AgAu4Sn [C2/m]; r2SCAN meta-GGA; ⟨q$_{Bader}$⟩(Ag) 0.22 e; ⟨q$_{Bader}$⟩(Au) -0.26 e; ⟨q$_{Bader}$⟩(Sn) 0.82 e
LuHSe [P$\bar{6}$m2, #187]; r2SCAN meta-GGA; ⟨q$_{Bader}$⟩(Lu) 1.88 e; ⟨q$_{Bader}$⟩(H) -0.63 e; ⟨q$_{Bader}$⟩(Se) -1.25 e
Zr$_6$MoBi$_2$ [P$\bar{6}$2m, #189]; r2SCAN meta-GGA; ⟨q$_{Bader}$⟩(Zr) 0.94 e; ⟨q$_{Bader}$⟩(Mo) -2.28 e; ⟨q$_{Bader}$⟩(Bi) -1.68 e
ScRuPtIn [F-43m]; r2SCAN meta-GGA; ⟨q$_{Bader}$⟩(Sc) 1.61 e; ⟨q$_{Bader}$⟩(Ru) -0.77 e; ⟨q$_{Bader}$⟩(Pt) -1.41 e; ⟨q$_{Bader}$⟩(In) 0.58 e
Rb$_3$AgS$_2$ [R$\bar{3}$c, #167]; r2SCAN+rVV10; ⟨q$_{Bader}$⟩(Rb) 0.79 e; ⟨q$_{Bader}$⟩(Ag) 0.07 e; ⟨q$_{Bader}$⟩(S) -1.22 e
Rh$_2$InTe [P2$_1$/c, #14]; r2SCAN meta-GGA; ⟨q$_{Bader}$⟩(Rh) -0.44 e; ⟨q$_{Bader}$⟩(In) 0.63 e; ⟨q$_{Bader}$⟩(Te) 0.25 e
Ni$_3$Cu$_4$Zn$_2$ [C2/m, #12]; r2SCAN meta-GGA; ⟨q$_{Bader}$⟩(Ni) -0.13 e; ⟨q$_{Bader}$⟩(Cu) -0.03 e; ⟨q$_{Bader}$⟩(Zn) 0.27 e
CaMgSi$_2$ [Pnma, #62]; r2SCAN meta-GGA; ⟨q$_{Bader}$⟩(Ca) 1.38 e; ⟨q$_{Bader}$⟩(Mg) 1.52 e; ⟨q$_{Bader}$⟩(Si) -1.45 e
LiCe$_2$NiS$_5$ [Cmc2$_1$, #36]; r2SCAN meta-GGA; ⟨q$_{Bader}$⟩(Li) 0.90 e; ⟨q$_{Bader}$⟩(Ce) 1.94 e; ⟨q$_{Bader}$⟩(Ni) 0.73 e; ⟨q$_{Bader}$⟩(S) -1.10 e
Y$_2$Ni$_5$Ge$_3$ [Cmc2$_1$, #36]; r2SCAN meta-GGA; ⟨q$_{Bader}$⟩(Y) 1.69 e; ⟨q$_{Bader}$⟩(Ni) -0.37 e; ⟨q$_{Bader}$⟩(Ge) -0.52 e
YVFe$_2$ [P4/mmm, #123]; r2SCAN meta-GGA; ⟨q$_{Bader}$⟩(Y) 1.25 e; ⟨q$_{Bader}$⟩(V) 0.75 e; ⟨q$_{Bader}$⟩(Fe) -1.00 e
Ra₂MgUO₆ [Fm-3m]; r2SCAN meta-GGA; ⟨q$_{Bader}$⟩(Ra) 1.63 e; ⟨q$_{Bader}$⟩(Mg) 1.76 e; ⟨q$_{Bader}$⟩(U) 2.88 e; ⟨q$_{Bader}$⟩(O) -1.32 e
tetragonal tungsten bronze Ba$_3$Nb$_5$O$_{15}$; r2SCAN meta-GGA; ⟨q$_{Bader}$⟩(Ba) 1.63 e; ⟨q$_{Bader}$⟩(Nb) 2.83 e; ⟨q$_{Bader}$⟩(O) -1.27 e
Mn$_2$OF$_3$ [Pnma, #62]; r2SCAN+U; ⟨q$_{Bader}$⟩(Mn) 1.79 e; ⟨q$_{Bader}$⟩(O) -1.17 e; ⟨q$_{Bader}$⟩(F) -0.80 e
CsNaTcF$_6$ [P$\bar{3}$1c, #163]; r2SCAN meta-GGA; ⟨q$_{Bader}$⟩(Cs) 0.96 e; ⟨q$_{Bader}$⟩(Na) 0.91 e; ⟨q$_{Bader}$⟩(Tc) 2.41 e; ⟨q$_{Bader}$⟩(F) -0.71 e
YbIn$_2$S$_4$ [Cccm, #66]; r2SCAN meta-GGA; ⟨q$_{Bader}$⟩(Yb) 1.62 e; ⟨q$_{Bader}$⟩(In) 1.32 e; ⟨q$_{Bader}$⟩(S) -1.06 e
LaNiC2 [Cc]; r2SCAN meta-GGA; ⟨q$_{Bader}$⟩(La) 1.63 e; ⟨q$_{Bader}$⟩(Ni) 0.13 e; ⟨q$_{Bader}$⟩(C) -0.88 e
BaCeAuTeSe$_2$ [Cmcm, #63]; r2SCAN+rVV10; ⟨q$_{Bader}$⟩(Ba) 1.45 e; ⟨q$_{Bader}$⟩(Ce) 1.76 e; ⟨q$_{Bader}$⟩(Au) -0.34 e; ⟨q$_{Bader}$⟩(Te) -0.77 e; ⟨q$_{Bader}$⟩(Se) -1.05 e
CaMg$_{30}$TiO$_{32}$ [P4/mmm, #123]; r2SCAN+U; ⟨q$_{Bader}$⟩(Ca) 1.47 e; ⟨q$_{Bader}$⟩(Mg) 1.74 e; ⟨q$_{Bader}$⟩(Ti) 1.52 e; ⟨q$_{Bader}$⟩(O) -1.73 e
YCuGe3 [P2/m]; r2SCAN meta-GGA; ⟨q$_{Bader}$⟩(Y) 1.68 e; ⟨q$_{Bader}$⟩(Cu) -0.31 e; ⟨q$_{Bader}$⟩(Ge) -0.46 e
Pu$_2$BrCl$_5$ [Pm, #6]; r2SCAN+U; ⟨q$_{Bader}$⟩(Pu) 2.08 e; ⟨q$_{Bader}$⟩(Br) -0.63 e; ⟨q$_{Bader}$⟩(Cl) -0.70 e
KMnO2 [P21/m]; r2SCAN+U; ⟨q$_{Bader}$⟩(K) 0.83 e; ⟨q$_{Bader}$⟩(Mn) 1.72 e; ⟨q$_{Bader}$⟩(O) -1.28 e
Ba$_2$Sb$_2$O$_7$ [Imma, #74]; r2SCAN meta-GGA; ⟨q$_{Bader}$⟩(Ba) 1.61 e; ⟨q$_{Bader}$⟩(Sb) 3.05 e; ⟨q$_{Bader}$⟩(O) -1.33 e
Ir$_2$S$_3$ [Pbcn, #60]; r2SCAN meta-GGA; ⟨q$_{Bader}$⟩(Ir) 0.59 e; ⟨q$_{Bader}$⟩(S) -0.39 e